{"compound": "fluorite PtAl2(110) under a thin melt-quenched TiN layer", "system": "45×10¹⁴ atoms/cm² in the layer, 2-sample average, 148 Å² lateral cell", "method": "r2SCAN", "remark": "a learned potential made the layer", "mean Al-N bond length between added atoms and the substrate [Å]": 2.02, "mean Al-Ti bond length between added atoms and the substrate [Å]": 2.96, "mean Pt-Ti bond length between added atoms and the substrate [Å]": 2.96}